rev-vdW-DF2 predicts that the cyclic adsorbate cyclo[C(CC)CCCCHCH] on a Ru(10-11) slab has a minimum adsorbate–surface C–Ru distance of 1.97 Å and a longest C-C bond length in the adsorbate of 1.49 Å.